First-principles data

| compound | space group | case | functional | remark | result |
|---|---|---|---|---|---|
| aqueous-phase oxidation of GeH2(OH)-SGeH3 (a model cluster for GeS2) with H2O2 at the Ge-S bond | - | extra explicit H2O: 3, etchant: 1 mol/L, reaction type: multistep oxidation | ωB97M-V/SMD//B3LYP-D4 | this method missed its lab check; probably too high, as this functional overestimates saddles with a long O-O bond | Gibbs energy of the first transition state relative to the separated reactants (S-O forms, O-O breaks and 2 H transfers, 25 °C) 165.1 kJ/mol |
| interstitial H near the a-HfO2/a-SiO2 interface | - | site in a-SiO2 at 2.3 Å from interface no. 2, bound to 1 O in the +1 state and to 1 Si in the -1 state, Fermi energy at the a-HfO2 valence band edge, vs. H2 molecules | HISS | one site in one model; not converged with the cell's size; not checked against measurements | ΔHf (q = -1) 4.58 eV |
| bare RuAl(110) | - | surface Ru atom (bonded to 6 Al and 4 Ru, and to Cl of the adsorbate; level with the adsorbate-free surface's top heavy atom; one of 2 alike) beside reacted SiMe2Cl2 (split into C2H6Si (on Ru) and 2 × Cl (on Al and Ru)), coverage 1.00 per nm² | r2SCAN+rVV10 | other products may be lower | smallest bond length d(Ru–Al) 2.52 Å; longest Ru–Al bond 2.66 Å; shortest Ru–Ru bond length 2.84 Å; largest bonded Ru–Ru distance 3.14 Å; bond length between surface Ru and adsorbate Cl 2.48 Å |
| gaseous InH3(NHMe2) | - | name: (dimethylamine)trihydridoindium | B2GP-PLYP-D3(BJ)//ωB97X-D3(BJ) | not checked against measurements | VIE 9.39 eV; IP_ad (cation is a complex of weakly interacting fragments) 7.42 eV |
| scandium trialuminide | Pm-3m | randomly placed interstitial H atoms, defect-to-lattice-site ratio 2.9:100, DFT site search used to set the initial position | DFT-PBEsol | the interstitials may not be on their most stable site | typical dNN(H–H) 5.58 Å; typical nearest-neighbor distance from H to Sc 2.04 Å; typical nearest-neighbor distance from H to Al 1.86 Å; typical dNN(Sc–Sc) 4.06 Å; typical nearest-neighbor distance from Sc to Al 2.85 Å; typical dNN(Al–Al) 2.86 Å |
| Si(110) at 1 ML H coverage (one H on every top-layer Si) | - | reaction Si-H* + SiCl4 → Si-SiCl3* + HCl, simulation cell cross-section 1.25 nm² | ωB97M-V//r2SCAN+rVV10 | r2SCAN+rVV10 missed its lab check on barriers | activation barrier from the adsorbed state 3.08 eV; TS energy relative to separated reactants 2.71 eV |
| the gas-phase dissociative electron attachment e⁻ + AlCl2(NEtMe) → AlCl(NEtMe)⁻ + Cl | - | - | CCSD(T)//ωB97X-D3(BJ) | not checked against measurements | thermochemical threshold at 0 K 3.32 eV |
| gas-phase reaction GeH3(NEt2) → GeH4 + EtN=CHMe | - | - | r2SCAN-D4//PBE0-D3(BJ) | not checked against measurements | enthalpy of activation, ΔH‡, at T = 298 K for one step 290.0 kJ/mol |
| the reaction MoF6* + Al* → MoF5* + AlF* on Mo(110) | - | - | harmonic transition-state theory on RPBE//rev-vdW-DF2 | an adsorbed state has a lower form, perhaps behind a barrier; the barrier may be too low, as DFT didn't follow the whole path | log10 k_fwd (s⁻¹ per site, unit coverages) at 200 °C 11.8; log10 k_fwd (s⁻¹ per site, unit coverages) at 300 °C 12.0; log10 k_fwd (s⁻¹ per site, unit coverages) at 400 °C 12.1 |
| elementary step COOH* + * → COH* + O* on Rh(211) | - | - | RPBE//rev-vdW-DF2 | not checked against measurements | ΔE of reaction with adsorbates at infinite separation 0.18 eV |
| low-density a-InGaZnO4 model with ρ = 5.53 g·cm⁻³ | - | Zn atom (neighbours O at 2.02, 2.03 and 2.12 Å; H at 1.66 Å; nearest metal Zn at 2.80 Å; 1.54 Å from the defect) at an O vacancy holding one H (charge +1; as H on metal; the missing O was bonded to 1 In and 2 Zn; nearest metals Zn at 1.5 Å, Zn at 1.6 Å, In at 2.5 Å, Ga at 2.9 Å and Zn at 3.4 Å) | r2SCAN ΔSCF | not checked against measurements; a learned potential made the glass; without the cell's charged background, about 0.2 eV higher per unit of positive charge | XPS chemical shift ΔEb of the Zn 2p level relative to its mean in the defect-free film 0.43 eV |
| amorphous In-Ga-Zn-O (In:Ga:Zn = 3:1:2) | - | O atom (bonded to 3 In; to 3 In and 1 Zn without the defect; 2.11 Å from the defect) at an O vacancy holding one H (charge -1; as H on metal; the missing O was bonded to 2 In, 1 Ga and 1 Zn; nearest metals Zn at 1.9 Å, Ga at 2.0 Å, In at 2.1 Å, In at 2.4 Å and Ga at 3.4 Å) | LAK on r2SCAN geometries | such values missed their lab check; a learned potential made the glass; it may ionize in a larger cell; metals trap two of the electrons, and in HSE06 such forms are almost never as stable as charge +1 | ¹⁷O C_Q 2.78 MHz |
| first transition state in the aqueous cleavage of the Si-O bond of Si(OSiH3)(OH)2-OSiH3 (a cluster model of SiO2) by HF with H3PO4 | - | 3 further explicit waters, etchant at 1 mol/L, its parts already together, associative path; at this point: Si-F forms and H transfer | ωB97M-V/SMD//B3LYP-D4 | - | Si-O Wiberg bond order (bond to the leaving group) 0.62; IAO charge on the central Si atom 1.90 e; IAO charge on the leaving O -1.01 e; Wiberg index for the partially formed Si-F bond 0.21 |
| CH3CCHC(CH2)O(a) → CH3CCHCCH2(a) + O(a) on CoSi(100)-Co/Si | - | - | rev-vdW-DF2 | - | r(C···O) of the scissile bond in the transition structure 1.98 Å; imaginary frequency of the transition state (magnitude, rigid slab) 227 cm^-1; net adsorbate charge at the transition state from Bader analysis -2.59 e; zero-point vibrational energy correction to the forward reaction barrier -0.04 eV |
| gas-phase dissociative ionization e⁻ + Hf(NMe2)(OH)3 → Hf(NMe2)(OH)2⁺ + OH + 2 e⁻ | - | - | r2SCAN-D4//ωB97X-D3(BJ) | not checked against measurements | thermochemical threshold at 0 K 11.48 eV |
| wurtzite ZnO | P63mc | As on Zn's site, charge +3, atom: O with 1 As at 1.72 Å and 3 Zn at 2.21 to 2.24 Å, 1.7 Å from the defect | r2SCAN ΔSCF | such values missed their lab check | ΔEB(O 1s) relative to the perfect crystal 3.07 eV; initial-state O 1s binding-energy shift with respect to the pristine crystal 3.02 eV; final-state contribution to the O 1s core-level shift relative to the perfect crystal 0.05 eV |
| sinoite (disilicon dinitride oxide) | - | Cu-on-Si substitution, spin-2 center in the +1 charge state, symmetry close to C1 | DD-PBE0 on HSE06 geometries | - | N↑ − N↓ summed over all Cu atoms 0.89 electrons; N↑ − N↓ summed over all N atoms 2.76 electrons; N↑ − N↓ summed over all O atoms 0.32 electrons; N↑ − N↓ summed over all Si atoms 0.03 electrons |
| substrate-free ZrO2 film 5 cation layers thick, cut parallel to the (101) plane of the tetragonal P42/nmc crystal | - | Miller indices referred to a 3.6 × 3.6 × 5.2 Å cell, 6 H2O adsorbed per 45 Å² surface cell on each side | r2SCAN on r2SCAN+rVV10 geometries | not checked against measurements; some molecules are loosely bound and turn easily; sensitive to the arrangement of H | magnitude of the vacuum-level offset between the two faces 0.02 eV |
| silver | Fm-3m | O trapped at a vacancy, O at a site neighboring 4 Ag | PBEsol on rescaled r2SCAN geometries | not checked against measurements | binding energy of interstitial oxygen to the vacancy excluding ZPE (positive for attraction) 0.66 eV; Eb(O–vacancy) for interstitial O (positive = bound, incl. r²SCAN ZPE) 0.68 eV |
| amorphous Si3N4 with 4.3 NH2 and 4.3 NH per nm² | - | reaction N-H* + RuCp2 → N-Ru(C5H5)* + CpH (RuCp2 = bis(cyclopentadienyl)ruthenium) at a full inhibitor layer of acetic acid (bound by AcOH + NH2* → C2H3O2* + NH3; 4.3 per nm²), less one molecule per cell,, 1.16 nm² cell, gas at 10 Pa | transition-state theory on ωB97M-V//r2SCAN+rVV10 | not checked against measurements; its edge-sharing tetrahedra may be unusually reactive; one patch of a glass that a learned potential made; the slab has a lower form; with estimated vibrations | kB T² d ln k/dT for the reaction from the adsorbed state at 250 °C 3.60 eV; log10 of the rate constant from the adsorbed state in s⁻¹ at 250 °C -22.9; common logarithm of the rate coefficient for the reverse process (per second) at 250 °C 5.9; log10 of the reactive sticking coefficient at 250 °C -30.8 |
| gas-phase dissociative ionization e⁻ + TiCl2(OtBu) → TiCl2 + OtBu⁺ (rearranged) + 2 e⁻ | - | - | r2SCAN-D4//ωB97X-D3(BJ) | not checked against measurements | thermochemical threshold at 0 K 10.66 eV |
| [Cu(C6H5O7)(H2O)3]⁻ anion in water | - | octahedral, doublet, ligand bound by 1 alcohol OH and 2 carboxyl O, protonated at coordinated alcohol O; ligand, in any protonation state: citrate | B3LYP-D4/C-PCM with 12 explicit outer waters | - | mean Cu–O_carboxyl distance 1.989 Å; mean bond length from Cu to the ligand's alcohol OH 2.349 Å; average copper–water bond length 2.145 Å; H-bond count with outer waters (solute as donor) 6; number of solute–outer water hydrogen bonds with the solute as acceptor 10 |
| vapor-phase CoCl2(C2H4) splitting into neutral CoCl2 and C2H4 fragments | - | - | CCSD(T)//ωB97X-D3(BJ) | not checked against measurements | D_0 0.58 eV |
| CCHO(a) → HCO(a) + C(a) on the iridium (111) surface | - | - | harmonic transition-state theory on rev-vdW-DF2 | this method missed its lab check on barriers | log10 kf(200 °C) in s⁻¹ 4.9; log10 kf(300 °C) in s⁻¹ 6.1; log10 kf(400 °C) in s⁻¹ 6.9; log10 of the reverse rate coefficient in s⁻¹ per surface site at 300 °C, for unit coverages of the reacting species 6.0 |